{"formula": "CsPaP2", "sg": "R-3m", "xc": "HSE06 with spin-orbit coupling", "ΔE_g (smallest vertical gap minus band gap, HSE06 with SOC) [eV]": 0.08, "HSE06 band gap reduction due to spin-orbit coupling [eV]": 0.02}
{"formula": "orthorhombic MoTh2N3", "sg": "Immm", "xc": "r²SCAN", "remark": "the magnetic order is undecided", "site magnetic moment (max.) [μ_B]": 0.24, "volume magnetization μ_0M [T]": 0.00, "magnitude of the spin polarization at the Fermi level [%]": 0.00, "energy of the lowest non-ferromagnetic order relative to the ferromagnetic state [meV per magnetic atom]": -4}
{"formula": "orthorhombic Lu2SrS4", "sg": "Pnma", "xc": "r²SCAN+rVV10", "D_calc [g/cm³]": 5.80, "formation energy ΔE_cp relative to the most competing phases [meV/atom]": -59, "E_coh per atom [eV/atom]": 5.79, "observed": "density 5.84 g/cm³ (CaFe2O4 type, X-ray density)"}
{"formula": "Ba2BiInS5", "sg": "Cmc21", "xc": "the study of doping limits (r²SCAN+rVV10, against HSE06's band edges)", "E_C − E_F at the n-type doping limit [eV]": 0.36}
{"formula": "cubic Rh7Mg4Sb6", "sg": "Im-3m", "xc": "r²SCAN+rVV10", "formation energy ΔE_cp relative to the most competing phases [meV/atom]": 34, "Fermi-level density of states [per eV per atom]": 0.26}
{"formula": "tetragonal Bi4Y2O8Te(001)", "sg": "P4/mmm", "xc": "r²SCAN+rVV10", "surface energy per unit area [J m-2]": 0.43}
{"formula": "K4Ga2O3(O2)2", "sg": "C2", "xc": "r²SCAN", "E_ST(h⁺) [eV]": 1.40, "depth of the in-gap state of the self-trapped hole [eV]": 2.90}
{"formula": "ZrAl3-type TlPd3(001)", "xc": "r²SCAN", "surface energy per unit area [J m-2]": 1.41}